Computed values

TmMn$_6$Ge$_6$ (P6/mmm); r2SCAN; enthalpy of formation: -0.3 eV per atom